{"compound": "boron monophosphide", "space_group": "F-43m", "system": "glide on (111) with slip vector 1/6[11-2], in the glide set", "method": "PBEsol on r²SCAN geometries", "remark": "not checked against measurements", "unstable stacking fault energy (relaxed only along the normal) [mJ/m²]": 2762, "fault energy after the whole slip (relaxed only along the normal) [mJ/m²]": 40.7}
{"compound": "amorphous multicomponent oxide with In, Ga and Zn cations in a mole ratio of 2:1:1", "system": "O atom (bonded to 2 In and 1 Ga; 2.75 Å from the defect) at an O vacancy holding one H (charge +1; as H on metal; the missing O was bonded to 2 Ga and 1 Zn; nearest metals Ga at 1.8 Å, Zn at 1.9 Å, Ga at 2.6 Å, Ga at 2.7 Å and Ga at 3.7 Å)", "method": "r²SCAN", "remark": "not checked against measurements; a learned potential made the glass; without the cell's charged background, about 0.2 eV higher per unit of positive charge; with the core hole its sign may differ", "initial-state O 1s binding-energy shift (relative to its element's mean in the defect-free film) [eV]": -0.19, "initial-state O 1s binding-energy shift (relative to the same atom without the defect) [eV]": 0.01}